With optB88-vdW//rev-vdW-DF2, we obtain for CH<sub>3</sub>C(CH<sub>2</sub>)NC(CH<sub>3</sub>)NC(CH<sub>3</sub>)CH<sub>3</sub> adsorbed on Ni-terminated δ-Ni<sub>2</sub>Si(100) (axes b < a < c) (remark: the same calculation in rev-vdW-DF2 missed its lab check) a surface binding energy of the adsorbate, E<sub>b</sub> (negative if bound) of -2.82 eV and a reaction energy to form it from the gases CH<sub>4</sub>, NH<sub>3</sub> and H<sub>2</sub> of 6.19 eV.
Calculations on the gas-phase ion-pair formation e⁻ + BuPO3H2 → CH3CH2CH2CH2P(O)OH⁺ + OH⁻ + e⁻ (parent molecule: butylphosphonic acid) with PBE0-D3(BJ)//ωB97X-D3(BJ) (remark: not checked against measurements) yield a minimum energy thermochemically required for the reaction at 0 K of 10.42 eV.
With r²SCAN+rVV10, we obtain for a gain peak (mostly the antisymmetric Si-O stretch of O bonded to two Si) in the infrared difference spectrum (after less before, reacting groups only, field normal to the surface, 20 cm-1 line width) of the step O-H* + Si(nPr)(OMe)3 → O-Si(nPr)(OMe)2* + MeOH on α-cristobalite SiO2(101) with 4.9 single silanols per nm² (1.6 nm² cell) (remark: such values missed their lab check in r2SCAN+rVV10; the product may have lower forms) an ω<sub>harm</sub> of 1149 cm^-1.
With r²SCAN, we obtain for interstitial H at the Σ3 (112)[1-10] symmetric tilt grain boundary in L12 Al3Sc (1.22 solutes per nm² of boundary) a shortest H-Al contact of 1.85 Å, a shortest H-Sc contact of 1.95 Å, a q<sub>Bader</sub>(H solute) of -0.89 e and an expansion normal to the boundary relative to the clean boundary of 0.04 Å.
With a collision-limit estimate on CCSD(T)//PBE0-D3(BJ), we obtain for the gas-phase reaction [CaF2]2 → 2 CaF2 (remark: not checked against measurements) an upper limit of log10 k∞ (k∞ in s⁻¹) at 200 °C of -12.8, an upper limit of log10 k∞ (k∞ in s⁻¹) at 300 °C of -7.4 and an upper limit of log10 k∞ (k∞ in s⁻¹) at 400 °C of -3.6.
Calculations on the exchange reaction AlH(CH<sub>3</sub>)<sub>2</sub>(g) + SiCl<sub>4</sub>(g) → AlH(CH<sub>3</sub>)Cl(g) + SiCl<sub>3</sub>CH<sub>3</sub>(g) with ωB97X-D3(BJ) yield a ΔS<sub>r</sub>(T = 298 K, P = 1 bar) of 8.2 J/(mol K) and a zero-point energy correction to the reaction enthalpy of 5.0 kJ mol⁻¹.
Calculations on a Zn antisite on the In site in monoclinic InGaZnO<sub>4</sub> in P2/m (Ga and Zn ordered in rows, charge +1, spin 1, on the In site with 6 O at a mean 2.19 Å, about Cs symmetry, nucleus: In with 6 O at 2.15 to 2.24 Å, 2.24 Å from the atom with the most spin, mean of 2 alike) with DD-PBE0 on HSE06 geometries (remark: the isotropic part lacks core polarization) yield an isotropic part of the ¹¹⁵In hyperfine interaction of -28.4 MHz and a b(¹¹⁵In) (A∥ = a + 2b) of -0.61 MHz.
With rev-vdW-DF2, we obtain for the reaction Ru(chd)* → Ru* + chd* on Al-terminated RuAl(100) (chd: 1,3-cyclohexadiene) (remark: this method missed its lab check; only an estimate, as no saddle converged) an E<sub>a</sub> from the adsorbed reactant of 1.69 eV.
Calculations on an isolated Cr atom on suspended single-layer h-BN containing a V_B, strained 6% biaxially in tension (landing site, 71 atoms in the sheet supercell) with HSE06+rVV10 on r²SCAN+rVV10 geometries yield a highest occupied eigenvalue aligned to the electrostatic vacuum potential on the atom's side of -6.31 eV and a LUMO energy relative to the vacuum level on the atom's side of -2.52 eV.
Calculations on Ti replacing Si in orthorhombic NiSi in Pnma (Δμ<sub>i</sub> ≤ 0 and vacancy E<sub>f</sub> ≥ 0 as the only bounds on the rich limits, no limits from other compounds) with PBEsol on r²SCAN geometries (remark: not checked against measurements) yield a Ti impurity formation energy in the Ni-rich limit, referenced to bulk Ti of -0.43 eV and a Ti impurity formation energy in the Si-rich limit, referenced to bulk Ti of 0.75 eV.
Calculations on vanadium replacing Hf in monoclinic HfO<sub>2</sub> in P2<sub>1</sub>/c with HSE06 (remark: this method missed its lab check on levels) yield an E<sub>ZPL</sub> (electron capture, initial charge 0) of 3.25 eV, an E<sub>rel</sub> (e⁻ capture at q = 0) of 1.13 eV, an avg. phonon energy (e⁻ capture at q = 0) of 80 meV, a lower bound on the Huang–Rhys factor S for electron capture in charge state 0 of 14.3, a classical energy barrier to non-radiative electron capture by the defect in charge state 0 of 0.98 eV and a peak photon energy emitted if electron capture by the 0 charge state is radiative of 2.11 eV.
With PBE0-D3(BJ), we obtain for the gas-phase reaction Sb(NEt2)3 + H2O → Sb(NEt2)2(OH) + HNEt2 (remark: not checked against measurements) an enthalpy change of the reaction at 298 K of -26.5 kJ mol⁻¹ and a reaction entropy change at 298 K, 1 bar of 41 J/(mol K).
Calculations on a Ga atom (neighbours O at 1.83, 1.83, 1.84 and 1.88 Å; nearest metal Zn at 2.84 Å; 1.45 Å from the defect) at an O vacancy (charge +1; the missing O was bonded to 3 Ga; nearest metals Ga at 1.5 Å, Ga at 2.2 Å, Ga at 2.6 Å, Zn at 3.3 Å and Ga at 3.3 Å) in amorphous Ga-Zn-O with Ga:Zn = 2:1 with LAK on r²SCAN geometries (remark: a learned potential made the glass; this form is never the stable one in HSE06) yield a s-like net spin within the atom's PAW radius of 0.003 electrons, a p-electron spin moment of the atom within its PAW sphere of 0.005 electrons and a d contribution to the atomic spin moment inside the PAW sphere of 0.002 electrons.
With optB88-vdW//rev-vdW-DF2, we obtain for TiCl<sub>3</sub> on the silicon-terminated (021) surface of C49-phase TiSi<sub>2</sub> (lattice parameters a < c < b) (remark: the same calculation in rev-vdW-DF2 missed its lab check; the surface itself rearranges) a surface binding energy of the adsorbate, E<sub>b</sub> (negative if bound) of -2.48 eV and an E<sub>form</sub> (ref. Ti(s), HCl(g), H<sub>2</sub>(g)) of -5.39 eV.
Calculations on the surface reaction BHF_ads → BF_ads + H_ads on single-crystal Ir(111) with harmonic transition-state theory on rev-vdW-DF2 (remark: this method missed its lab check on barriers; the saddle is mainly another motion than the bond's breaking) yield a log10 k<sub>fwd</sub> (s⁻¹) at 200 °C of 11.7, a log10 k<sub>fwd</sub> (s⁻¹) at 300 °C of 11.8, a log10 k<sub>fwd</sub> (s⁻¹) at 400 °C of 11.9 and a log10(k<sub>rev</sub>/s⁻¹) at 300 °C, per site at unit coverages of -0.3.
With r²SCAN+rVV10, we obtain for wurtzite AlN alloyed with Mg and Hf at 16.7% and 16.7% of the cation sites, respectively (no applied stress, one SQS realization with cell contents Al<sub>32</sub>Mg<sub>8</sub>Hf<sub>8</sub>N<sub>48</sub>) an average Bader charge per Al atom of 2.49 e, an average Bader charge per Mg atom of 1.70 e, an average Bader charge per Hf atom of 2.32 e and an average Bader charge per N atom of -2.33 e.
Calculations on In on Si's site next to Sn on Si's site in diamond cubic Si in Fd-3m (charge 0, spin 1/2, about C3v symmetry) with DD-PBE0 on HSE06 geometries yield a combined contribution of all indium atoms to the net spin magnetisation of 0.13 electrons, a combined contribution of all silicon atoms to the net spin magnetisation of 0.65 electrons and a combined contribution of all tin atoms to the net spin magnetisation of 0.22 electrons.
With binary-encounter-Bethe (BEB) theory on Hartree-Fock orbitals with an ωB97M-V threshold, we obtain for gaseous CoF(OH) (name: fluoro(hydroxo)cobalt) (remark: not checked against measurements; its ionization threshold is unsure; Hartree-Fock's electronic state may differ from DFT's) a 12 eV total electron ionisation (EI) cross-section of 0.0987 Å², a 15 eV total electron ionisation (EI) cross-section of 0.389 Å², a 20 eV total electron ionisation (EI) cross-section of 1.30 Å², a 30 eV total electron ionisation (EI) cross-section of 2.97 Å², a 50 eV total electron ionisation (EI) cross-section of 4.71 Å² and a 70 eV total electron ionisation (EI) cross-section of 5.43 Å².
With PBEsol, we obtain for interstitial H diffusion in bcc Ta (path: the lowest for long-range travel) (remark: this method missed its lab check) a lowest eigenvalue of the saddle-point elastic dipole tensor relative to the orientation-averaged ground state (positive for lattice expansion) of -1.7 eV, a second-largest eigenvalue of the migration dipole tensor P<sub>sad</sub> − ⟨P<sub>gs</sub>⟩, ground state averaged over its orientations, positive sign for dilation of 0.3 eV and a maximum eigenvalue of the elastic dipole difference P<sub>saddle</sub> − ⟨P<sub>gs</sub>⟩, with ⟨ ⟩ the average over orientations (positive = expansive) of 1.7 eV.
With r²SCAN-D4/SMD//B3LYP-D4, we obtain for the aqueous reaction H2O + SiH(OH)2(OSiH3) → SiH3(OH) + SiH(OH)3 (undissociated molecules at 1 mol/L in pure water, no explicit solvent) (remark: checked against only a few measurements) a ΔG of reaction (25 °C) of 3.9 kJ mol⁻¹.
Calculations on P replacing Ga in zinc-blende GaSb in F-43m (with 1 × 10²⁰ cm⁻³ of charge-neutral defects) with PBEsol (partly with r²SCAN force constants) + T-matrix and Boltzmann transport (remark: the same calculation in r2SCAN missed its lab check; rough, as its electronic state depends on the k-points; the host's gap nearly or wholly closes in this functional; the force constants are rough) yield a phonon thermal conductivity at 200 K of 14.9 W/(m K), a phonon thermal conductivity at 400 K of 8.84 W/(m K) and a phonon thermal conductivity at 600 K of 6.23 W/(m K).
Calculations on the transition state of the gas-phase ligand exchange Ru(Me-amd)2(CO)2 + Al(CH3)3 → Ru(Me-amd)(CH3)(CO)2 + Al(Me-amd)(CH3)2 (singlet path, step 1 of 2; Me-amd: N,N'-dimethylacetamidinate) with ωB97X-D3(BJ) yield a modulus of the imaginary frequency ω‡ of 117 cm^-1 and a net charge of the first reactant fragment from Hirshfeld population analysis of 0.38 e.
With harmonic transition-state theory on optB88-vdW//rev-vdW-DF2, we obtain for the reaction NiO(Cp)* → Ni(Cp)* + O* on Ni(111) (remark: the same calculation in rev-vdW-DF2 missed its lab check on barriers) a log10 k<sub>fwd</sub> (s⁻¹) at 200 °C of 10.5, a log10 k<sub>fwd</sub> (s⁻¹) at 300 °C of 11.1, a log10 k<sub>fwd</sub> (s⁻¹) at 400 °C of 11.4 and a log10(k<sub>rev</sub>/s⁻¹) at 300 °C, per site at unit coverages of 9.5.
Calculations on Gd–Si co-doped polar o-phase HfO<sub>2</sub> (Pca2_1) with Gd on 12.5% and Si on 6.25% of cation sites, compensated by vacancies on 3.12% of O sites (no applied stress, one SQS realization with cell contents Hf<sub>26</sub>Gd<sub>4</sub>Si<sub>2</sub>O<sub>62</sub>) with r²SCAN (remark: the polar phase is strongly distorted; functionals disagree widely) yield an average clamped static dielectric constant of 28.4, a static k value along the long a-axis at fixed strain of 20.6, a static dielectric constant along b at fixed strain of 26.1 and a static k value along the polar c axis at fixed strain of 38.6.